{"compound": "clean Mo(110)", "system": "reaction C2H3O* → CH3* + CO* at a full inhibitor layer of acetic acid (bound by AcOH → C2H3O* + O* + ½ H2; 3.9 per nm²), 1.54 nm² cell", "method": "transition-state theory on rev-vdW-DF2//r2SCAN+rVV10", "remark": "r2SCAN+rVV10 missed its lab check on layers' densities and losses; faster ways of decomposing weren't searched; the product can fall back, so it assumes a further step that takes 1 s; the products may lie far above their lowest places", "log10 of the net turnover frequency in s⁻¹ at 150 °C, neglecting competing reactions": -12.2, "log10 of the net turnover frequency in s⁻¹ at 250 °C, neglecting competing reactions": -9.9, "log10 of the net turnover frequency in s⁻¹ at 350 °C, neglecting competing reactions": -8.3, "log10 of the net turnover frequency in s⁻¹ at 450 °C, neglecting competing reactions": -7.1}
{"compound": "amorphous Si3N4 with 4.3 NH2 and 4.3 NH per nm²", "system": "reaction N-H* + Ru(PhEt)(Et-chd) → N-Ru(PhEt)(Et-chd·H)* (Ru(PhEt)(Et-chd) = (1-ethyl-1,4-cyclohexadiene)(ethylbenzene)ruthenium), 1.16 nm² cell, gas at 10 Pa", "method": "transition-state theory on HSE06-D3(BJ)//r2SCAN+rVV10", "remark": "r2SCAN+rVV10 missed its lab check on sticking probabilities; a lower path may exist; crowded by its periodic images; its edge-sharing tetrahedra may be unusually reactive; one patch of a glass that a learned potential made; the path runs on past a lower product; the product can fall back, so it assumes a further step that takes 1 s; the slab has a lower form; with estimated vibrations", "log10 of the net turnover frequency in s⁻¹ at 150 °C, neglecting competing reactions": -23.1, "log10 of the net turnover frequency in s⁻¹ at 250 °C, neglecting competing reactions": -21.7, "log10 of the net turnover frequency in s⁻¹ at 350 °C, neglecting competing reactions": -20.7, "log10 of the net turnover frequency in s⁻¹ at 450 °C, neglecting competing reactions": -20.0}
{"compound": "amorphous SiO₂ surface bearing 4.1 OH groups per nm²", "system": "reaction O-[C4H12NSi]* + HfCpCl3 → O-Hf(C5H5)Cl2* + [C4H12NSi]Cl (HfCpCl3 = trichloro(cyclopentadienyl)hafnium) at a full inhibitor layer of bis(dimethylamino)dimethylsilane (bound by SiMe2(NMe2)2 + H* → SiC4H12N* + C2H7N; 2.1 per nm²), less one molecule per cell,, 1.45 nm² cell, gas at 10 Pa", "method": "transition-state theory on optB88-vdW//r2SCAN+rVV10", "remark": "not checked against measurements; one patch of a glass that a learned potential made; the reference layer relaxed to a lower form; the slab has a lower form; with estimated vibrations", "log10 of the net turnover frequency in s⁻¹ at 150 °C, neglecting competing reactions": -11.7, "log10 of the net turnover frequency in s⁻¹ at 250 °C, neglecting competing reactions": -9.7, "log10 of the net turnover frequency in s⁻¹ at 350 °C, neglecting competing reactions": -8.4}
{"compound": "amorphous HfO2 with 6.7 OH per nm²", "system": "reaction C2F3O2* + H* → CF3COOH at a full inhibitor layer of CF3COOH (bound by CF3COOH + OH* → C2O2F3* + H2O; 4.2 per nm²), 1.19 nm² cell", "method": "transition-state theory on optB88-vdW//r2SCAN+rVV10", "remark": "r2SCAN+rVV10 missed its lab check on layers' densities and losses; an upper limit; one patch of a glass that a learned potential made; the loss may only thin the layer", "log10 of the net turnover frequency in s⁻¹ at 150 °C, neglecting competing reactions": -5.0, "log10 of the net turnover frequency in s⁻¹ at 250 °C, neglecting competing reactions": -1.6, "log10 of the net turnover frequency in s⁻¹ at 350 °C, neglecting competing reactions": 0.7, "log10 of the net turnover frequency in s⁻¹ at 450 °C, neglecting competing reactions": 2.3}
{"compound": "amorphous Al₂O₃ surface bearing 7.2 OH groups per nm²", "system": "reaction [C2H3O2]* + MoCp2H2 → H* + [C2H3O2]MoH(C5H5)2* (MoCp2H2 = bis(cyclopentadienyl)dihydridomolybdenum) at a full inhibitor layer of acetic acid (bound by AcOH + OH* → C2H3O2* + H2O; 5.4 per nm²), less one molecule per cell,, 1.11 nm² cell, gas at 10 Pa", "method": "transition-state theory on ωB97M-V//r2SCAN+rVV10", "remark": "not checked against measurements; from a constrained structure, not a true saddle; one patch of a glass that a learned potential made; the product can fall back, so it assumes a further step that takes 1 s; the reference layer relaxed to a lower form; the slab has a lower form; with estimated vibrations", "log10 of the net turnover frequency in s⁻¹ at 150 °C, neglecting competing reactions": -26.1, "log10 of the net turnover frequency in s⁻¹ at 250 °C, neglecting competing reactions": -23.8, "log10 of the net turnover frequency in s⁻¹ at 350 °C, neglecting competing reactions": -22.2}
{"compound": "clean W(110)", "system": "reaction Mo(C6H6)2 → C12H11Mo* + H* (by C-H scission) at a full inhibitor layer of acetylacetone (enol) (bound by Hacac → C5H7O2* + ½ H2; 2.7 per nm²), 1.48 nm² cell, gas at 10 Pa", "method": "transition-state theory on optB88-vdW//r2SCAN+rVV10", "remark": "not checked against measurements; a structure isn't fully relaxed; assumes that the H is carried off; from a constrained structure, not a true saddle; the top may be a constrained point on the way into the layer; with estimated vibrations", "log10 of the net turnover frequency in s⁻¹ at 150 °C, neglecting competing reactions": -31.4, "log10 of the net turnover frequency in s⁻¹ at 250 °C, neglecting competing reactions": -25.7, "log10 of the net turnover frequency in s⁻¹ at 350 °C, neglecting competing reactions": -21.8}
{"compound": "clean Ru(0001)", "system": "reaction RuCp2 → C10H9Ru* + H* (by C-H scission; RuCp2 = bis(cyclopentadienyl)ruthenium) at a full inhibitor layer of pyridine (bound by pyridine → pyridine*; 2.5 per nm²), less one molecule per cell,, 1.57 nm² cell, gas at 10 Pa", "method": "transition-state theory on optB88-vdW//r2SCAN+rVV10", "remark": "not checked against measurements; assumes that the H is carried off; from a constrained structure, not a true saddle; with estimated vibrations", "log10 of the net turnover frequency in s⁻¹ at 150 °C, neglecting competing reactions": 4.2, "log10 of the net turnover frequency in s⁻¹ at 250 °C, neglecting competing reactions": 4.2, "log10 of the net turnover frequency in s⁻¹ at 350 °C, neglecting competing reactions": 4.1}
{"compound": "bare TiN(100) surface", "system": "reaction [CH3O]* + Ru(PhEt)(Et-chd) → [CH3O]Ru(PhEt)* + Et-chd (Ru(PhEt)(Et-chd) = (1-ethyl-1,4-cyclohexadiene)(ethylbenzene)ruthenium) at a full inhibitor layer of trimethoxy(propyl)silane (bound by Si(nPr)(OMe)3 → SiC5H13O2* + CH3O*; 1.7 per nm²), less one molecule per cell,, 1.78 nm² cell, gas at 10 Pa", "method": "transition-state theory on rev-vdW-DF2//r2SCAN+rVV10", "remark": "not checked against measurements; a spectator ligand has slipped on or left its metal; from a constrained structure, not a true saddle; the separated products may be too high; with estimated vibrations", "log10 of the net turnover frequency in s⁻¹ at 150 °C, neglecting competing reactions": -26.9, "log10 of the net turnover frequency in s⁻¹ at 250 °C, neglecting competing reactions": -21.8, "log10 of the net turnover frequency in s⁻¹ at 350 °C, neglecting competing reactions": -18.3}